Computed values

HSE06 predicts that the Co<sub>3</sub>NbTi<sub>2</sub> (001) surface (space group Imma) (film thickness 11.7 Å) has a near-Fermi-level density of states (DOS, window half-width ≈ 0.2 eV) of 0.379 states/eV per atom.
rev-vdW-DF2 gives Rh<sub>4</sub>Ir<sub>5</sub> (space group Immm) a near-Fermi-level density of states (DOS, window half-width ≈ 0.2 eV) of 1.053 states/eV per atom.
r²SCAN gives the Ni<sub>2</sub>As (111) surface (space group Fm-3m) (film thickness 9.3 Å) a near-Fermi-level density of states (DOS, window half-width ≈ 0.2 eV) of 0.776 states/eV per atom.
r²SCAN predicts that the (11-20) surface of MgYRh4Sb2 (space group R-3m) (6.7 Å film) (remark: doubtful: the cells may differ in a second way, such as a distortion that only some of them made, so their differences needn't come from the stated change) has a near-Fermi-level density of states (DOS, window half-width ≈ 0.2 eV) of 0.624 states/eV per atom.
GGA-PBEsol gives the PdSr<sub>3</sub>Ba<sub>2</sub> (100) surface (space group Immm) (film thickness 8.8 Å) a near-Fermi-level density of states (DOS, window half-width ≈ 0.2 eV) of 1.101 states/eV per atom.
HSE03 gives the NiPd<sub>3</sub> (100) surface (space group I4/mmm) (film thickness 7.6 Å) (remark: doubtful: the cells may be in different spin or electronic states, so their differences needn't come from the stated change) a near-Fermi-level density of states (DOS, window half-width ≈ 0.2 eV) of 0.450 states/eV per atom, a spin polarization around the Fermi energy of -52.46 % and a maximum spin magnetic moment on a single atom of 1.568 μ_B.
HSE06 gives the Pd<sub>4</sub>Pt<sub>5</sub>Rh (110) surface (space group P4/mmm) (film thickness 3.9 Å) a near-Fermi-level density of states (DOS, window half-width ≈ 0.2 eV) of 0.941 states/eV per atom.
r²SCAN predicts that the VSiSb (100) surface (space group P4/nmm) (film thickness 7.0 Å) has a near-Fermi-level density of states (DOS, window half-width ≈ 0.2 eV) of 0.332 states/eV per atom, a spin polarization around the Fermi energy of -56.48 % and a maximum spin magnetic moment on a single atom of 1.784 μ_B.